First-principles data

According to PET-MAD-S 1.6 (machine-learned potential), TiVGe2Si2 (F222) has a bulk modulus K of 138 GPa. According to PBEsol, AgHF2 (R-3m) has a bulk modulus K of 45 GPa. At the SevenNet-l3i5 (machine-learned potential) level, InYSi2O7 (#5) shows a bulk modulus K of 138 GPa. According to r2SCAN, InGaAlP3 (Cm) has a bulk modulus K of 82 GPa. At the SevenNet-l3i5 (machine-learned potential) level, CrW3O12 (#123) shows a bulk modulus K of 159 GPa. According to MACE-MPA-0 (machine-learned potential), TaSi2C3 (#156) has a bulk modulus K of 180 GPa. According to r²SCAN+rVV10, Al3PAs2 (#119) has a bulk modulus K of 83 GPa. At the PBEsol level, geversite (PtSb2) shows a bulk modulus K of 121 GPa.